Calculated properties

At the mBEEF level, MgLaAu₂Zn₂ (#12) shows an average DOS within approximately ±0.2 eV of the Fermi level of 0.549 states/eV per atom.

According to DFT-LDA, W<sub>2</sub>NbGe<sub>2</sub> (P4/mbm, tetragonal) has an average DOS within approximately ±0.2 eV of the Fermi level of 0.764 states/eV per atom.

At the GGA-PBEsol level, ZrS (P4/nmm) (+2% uniaxial strain along [100], other dimensions held) shows an average DOS within approximately ±0.2 eV of the Fermi level of 0.664 states/eV per atom, a ⟨v<sub>F</sub>⟩ of 5.073 10⁵ m/s, a total energy per atom referenced to zero strain of 4.355 meV atom⁻¹ and a uniaxial normal stress (compression negative) of 4.068 GPa.

At the GGA-PBEsol level, NaCl-type yttrium monoselenide (at a pressure of 1.5 GPa) shows an average DOS within approximately ±0.2 eV of the Fermi level of 0.481 states/eV per atom and a ⟨v<sub>F</sub>⟩ of 8.650 10⁵ m/s.

According to GGA-PBEsol, Hf<sub>2</sub>Pd<sub>3</sub>Si<sub>4</sub> (P-3m1, trigonal) has an average DOS within approximately ±0.2 eV of the Fermi level of 0.441 states/eV per atom.

At the GGA-PBEsol level, PdNi<sub>5</sub>B<sub>2</sub> (Immm, orthorhombic) shows an average DOS within approximately ±0.2 eV of the Fermi level of 0.561 states/eV per atom, a shear modulus (VRH average) of 71.29 GPa, a VRH Young's modulus of 193.4 GPa, a ν<sub>H</sub> of 0.357, a polycrystalline longitudinal sound velocity of 6.055 km/s and a S-wave velocity of the polycrystalline material of 2.858 km/s.

At the optB88-vdW level, Nb<sub>3</sub>Ru<sub>4</sub>Al (R-3m, rhombohedral) (remark: doubtful: the average over energy may be far from the value at the Fermi level itself, and can even change the other way) shows an average DOS within approximately ±0.2 eV of the Fermi level of 0.921 states/eV per atom.

According to r²SCAN, PdPtLiZn (I4/mmm, tetragonal) (remark: doubtful: two programs disagree under PBEsol) has an average DOS within approximately ±0.2 eV of the Fermi level of 0.182 states/eV per atom.